Computed values

| formula | system | theory | remark | log10 reaction rate (s⁻¹ per free site, from gas, 1 Torr, 25 °C) | log10 reaction rate (s⁻¹ per free site, from gas, 1 Torr, 250 °C) | log10 reaction rate (s⁻¹ per free site, from gas, 1 Torr, 600 °C) | decadic logarithm of the barrier-crossing rate constant in s⁻¹ from the adsorbed state at 25 °C | decadic logarithm of the barrier-crossing rate constant in s⁻¹ from the adsorbed state at 250 °C | decadic logarithm of the barrier-crossing rate constant in s⁻¹ from the adsorbed state at 600 °C |
|---|---|---|---|---|---|---|---|---|---|
| low-cristobalite SiO$_{2}$(101) with 4.9 NH$_{2}$ per square nanometre | etch step (*O)3SiF + H2O(g) → (*O)2SiF(OH) + *OH (H2O breaking the Si-O back bond), 1.63 nm² cell | transition-state theory on rev-vdW-DF2//r2SCAN+rVV10 | r2SCAN+rVV10 missed its lab check on barriers; the surface is metastable, as it has a lower form | -11.2 | -5.8 | -2.8 | -7.6 | 0.6 | 4.9 |